Crystal, Space group, Case, Theory, Remark, Result
orthorhombic Si₂CN₄, Aea2, boron at an interstitial site (Bᵢ), r2SCAN with HSE06 band edges, a lower state may be missing; an unsure finite-size correction; the carriers may be the host's own; a charge may not be stable; the host's gap may be too narrow, (-2/-3) thermodynamic transition level above the valence band edge 4.94 eV; (-2/-3) thermodynamic transition level below the conduction band edge 0.83 eV
extra Li atom in densified amorphous SiO₂, -, "ensemble mean over amorphous models, lowest-energy site in each", PBEsol on r2SCAN geometries, not checked against measurements; the glass is a bond-switching model; charge or spin leaves the guest in some cells, (+1/0) thermodynamic transition level above the valence band edge 4.95 eV